formula, system, method, remark, result
gaseous MoCp2Me⁻, "singlet, anion of: bis(cyclopentadienyl)(methyl)molybdenum", ωB97X-D3(BJ), -, ZPVE 5.540 eV
gaseous GaMe(iBu)⁻, "singlet, anion of: isobutyl(methyl)gallium", ωB97X-D3(BJ), -, ZPVE 4.189 eV
gaseous AlMe2(StBu)⁻, "doublet, anion of: (tert-butanethiolato)dimethylaluminium", ωB97X-D3(BJ), -, ZPVE 5.291 eV
gaseous PhNMe2, "name: N,N-dimethylaniline", ωB97X-D3(BJ), -, ZPVE 4.769 eV
gaseous RhBr(CO)3⁺, "doublet, cation of: bromotricarbonylrhodium", ωB97X-D3(BJ), -, ZPVE 0.700 eV; lowest normal-mode frequency (harmonic) 50 cm⁻¹; max. harmonic vib. freq. 2340 cm⁻¹
gaseous AlH(OtBu)⁻, "singlet, anion of: (tert-butoxo)hydridoaluminium", ωB97X-D3(BJ), -, ZPVE 3.557 eV
gaseous Rh(chd)⁺, "singlet, cation of: (1,3-cyclohexadiene)rhodium", ωB97X-D3(BJ), -, ZPVE 3.442 eV
gaseous AlMe(PH3)⁻, "doublet, anion of: methyl(phosphine)aluminium", ωB97X-D3(BJ), more diffuse functions might bind the anion more; the ion is at best metastable, ZPVE 1.612 eV